DFT results

Task: estimate the DFT-HSE06 result for the point defect $\mathrm{K_{Zr}}$ in baddeleyite (O$_2$Zr).
Answer: shortest K–O separation, defect charge -3 2.33 angstrom and potassium displacement from the lattice site in the -3 charge state 0.12 angstrom